DFT results

When lithium aluminum selenide (P-4m2, #115) is calculated with rVV10, the ΔHf is -0.94 eV/atom.

We ran MACE-MPA-0 (machine-learned potential) on GaAuO3 (Cmmm, #65) and found that its ΔHf is -1.05 eV/atom.

We ran PET-OMat-S (machine-learned potential) on RhSc2AlS6 (R-3) and found that its ΔHf is -1.24 eV/atom.

We ran SCAN+rVV10 on yavapaiite-type BaGeP2O8 (C2/m, #12) and found that its ΔHf is -2.68 eV/atom.